Simulation summary

formula, case, functional, remark, "vacancy-mechanism activation energy referenced to Ru self-diffusion, ΔEm − Eb with Eb positive for attraction [eV]"
substitutional bismuth on an ruthenium site in a-Ru80P20, "sample mean, one value per site", RPBE on r²SCAN geometries, the same calculation in r2SCAN missed its lab check; a learned potential made the glass; some hops end in hardly any well; some hops differ from the host atom's; only 2 sites gave a value; sites were chosen for an easy hop of the host's atom, -1.21